At the DFT-r2SCAN level, ZrMn2P2 (space group I4/mmm, #139) shows a shear modulus of 81.2 GPa, a Young's modulus of 203 GPa, a Poisson ratio of 0.25, a density of 6.41 g/cm³, a hydrostatic bulk modulus of 131 GPa and a universal anisotropy index of 0.49.